Computed values

## La4GaSb in C2/c, monoclinic
DFT (r2SCAN) results
electric field gradient (EFG) Vzz at gallium nuclei: 7.55 ×10²¹ V/m²
Ga-site field-gradient asymmetry parameter: 0.18
modulus of the gallium nuclear quadrupole coupling e²Qq/h: 31.2 MHz
frequency of the uppermost Ga NQR line: 15.7 MHz
electric field gradient (EFG) Vzz at antimony nuclei: 6.62 ×10²¹ V/m²
Sb-site field-gradient asymmetry parameter: 0.02